Simulation summary

| Crystal | Space group | System | expt. | Theory | Remark | Result |
|---|---|---|---|---|---|---|
| hexagonal ReSSe | P-6m2 | - | - | PBE+D3(BJ) | - | heat of formation -0.23 eV/atom |
| tetragonal lanthanum cobalt platinum silicide (LaCoPtSi2) | I-4m2 | - | - | PBE | - | DOS near EF (about ±0.2 eV) 0.549 states/eV per atom; electron spin polarization in an energy window around EF 18.11 %; largest single-site spin moment (m_max) 0.854 μB |
| monoclinic hafnium tantalum carbide (HfTa4C5) | C2/m | uniaxially strained by -0.8% along [010] | - | PBEsol | - | volume 11.1 Å³/atom |
| trigonal ordered TiS0.5Se1.5 | P-3m1 | P-3m1 atomic arrangement with 25% mixed pairs | - | PET-OMAD-S (machine-learned potential) | doubtful: it includes the strain energy of another functional's geometry | heat of formation -1.20 eV/atom |
| trigonal Ag3Bi2SbTe6 | P-3m1 | - | - | SevenNet-l3i5 (machine-learned potential) | - | elastic stiffness constant C44 20.20 GPa; ν (Hill average) 0.340; polycrystalline P-wave velocity 3.034 km/s; polycrystalline shear wave velocity 1.493 km/s; θD from elastic constants 161.4 K |
| cubic perovskite CsCdF3 | Pm-3m | ε_biax = +2% in the (001) plane | - | PBEsol | - | E_strained − E_unstrained 4.462 meV/atom; mean in-plane stress σ∥ (positive = tensile) 2.235 GPa |
| Ga7AlN2As6 | R3 | - | - | GFN1-xTB (tight binding) | - | GH 33.43 GPa; modulus of elasticity (Hill average) 85.23 GPa; elastic stiffness constant C11 113.0 GPa; elastic stiffness constant C12 51.35 GPa; elastic stiffness constant C13 34.42 GPa; elastic stiffness constant C33 103.8 GPa |
| hexagonal intermetallic BaAgBi | P63/mmc | under an applied pressure of 1 GPa | - | HSE06 | - | computed band gap Eg 0.00 eV |
| WNb6 | Fmmm | +2.4% uniaxial strain along [100] | - | PBEsol | - | DOS near EF (about ±0.2 eV) 1.161 states/eV per atom; E_strained − E_unstrained 5.373 meV/atom; uniaxial stress (+ tensile, − compressive) 4.838 GPa |
| orthorhombic lanthanum lutetium chromium oxide (LaLuCr2O6) | Pmc21 | - | - | PBE+U | - | heat of formation -3.20 eV/atom |
| Na4LiF5 | R-3m | +1% uniaxial strain along [0001], other dimensions held | - | PBEsol | - | nearest-neighbor distance averaged over all atoms 2.260 angstrom; smallest first-neighbour distance of sodium 2.304 angstrom; first-shell Na bond distance (max.) 2.305 angstrom |
| WSSe | - | two-dimensional (2D) nanosheet | - | HSE06@PBE | doubtful | E_vac − E_VBM 5.97 eV |
| tetragonal tantalum tungsten nitride (Ta3W3N4) | P4mm | uniaxially strained by +1% along [110] | - | PBEsol | - | DOS near EF (about ±0.2 eV) 0.306 states/eV per atom; E_strained − E_unstrained 2.315 meV/atom; uniaxial stress (+ tensile, − compressive) 6.405 GPa |
| WMoS3Se | P3m1 | -2% biaxial strain in the (0001) plane | - | GFN1-xTB (tight binding) | doubtful | me* 1.42 m₀ |
| trigonal WMoS2Se2 | P3m1 | ε_biax = +2.4% in the (0001) plane | - | LDA | doubtful: it includes the strain energy of another functional's geometry | E_strained − E_unstrained 27.71 meV/atom |
| monoclinic ordered CdS0.5Se0.5 | Cm | Cm atomic arrangement with 56% mixed pairs | - | PET-OMAD-S (machine-learned potential) | - | heat of formation -0.60 eV/atom |
| Ti2SiGe | Pmma | +2% biaxial strain in the (010) plane, other dimensions held | - | r²SCAN | - | nearest-neighbor distance averaged over all atoms 2.634 angstrom; smallest first-neighbour distance of germanium 2.634 angstrom; first-shell Ge bond distance (max.) 2.644 angstrom |
| rhombohedral KIF2 | R-3m | - | - | PBE+D3(BJ) | - | computed band gap Eg 2.40 eV |
| orthorhombic sodium tantalum sulfide (NaTaS3) | Amm2 | - | - | PBEsol | - | lattice parameter a 4.598 angstrom; lattice parameter b 6.894 angstrom; unit-cell edge length c 6.949 angstrom; mass density 4.525 g/cm³; nearest-neighbor distance averaged over all atoms 2.425 angstrom |
| trigonal Ga4TeSe2S | P3m1 | - | - | SevenNet-l3i5+D3(BJ) (machine-learned potential) | - | elastic stiffness constant C44 5.33 GPa |
| rock-salt TiN | Fm-3m | - | - | LDA | - | DOS near EF (about ±0.2 eV) 0.405 states/eV per atom; average band velocity magnitude at EF 7.289 10⁵ m/s |
| rock-salt MgO | - | - | shear modulus 130.3 GPa (periclase, 298 K, isotropic average), Young's modulus 300 GPa (rock-salt), C11 289.2 GPa (single crystal, 298 K), C12 95 GPa (periclase, single crystal), C44 156.13 GPa (single crystal, 298 K) | PBEsol | - | GH 124.9 GPa; modulus of elasticity (Hill average) 296.5 GPa; elastic stiffness constant C11 292.0 GPa; elastic stiffness constant C12 90.39 GPa; elastic stiffness constant C44 144.2 GPa |
| tetragonal CPb9 | I-4 | - | - | PBEsol | - | DOS near EF (about ±0.2 eV) 0.572 states/eV per atom |
| orthorhombic ordered W0.25Mo0.75Te2 | Imm2 | under an applied pressure of 6 GPa | - | rev-vdW-DF2 | doubtful: two programs disagree under rev-vdW-DF2 | computed direct band gap 0.790 eV |